crystal	case	functional	remark	log10 uptake rate on W(110) minus log10 uptake rate on SiO₂ at 150 °C	log10 uptake rate on W(110) minus log10 uptake rate on SiO₂ at 250 °C
bare W(110) versus amorphous SiO2 with 4.1 OH per nm²	initial uptake of bis(cyclopentadienyl)dimethylhafnium after the inhibitor (dimethylamino)trimethylsilane (100 Pa; a full layer wherever it stays), precursor at 10 Pa	transition-state theory on rev-vdW-DF2//r2SCAN+rVV10 (no better than guessing on published processes)	this method missed its lab check on sticking probabilities; first steps on ideal surfaces, not a film's selectivity; one patch of a glass that a learned potential made; the slab has a lower form; this approach missed its lab check on selectivity; uptake on SiO2 is rough; uptake on W(110) is rough	10.6	7.2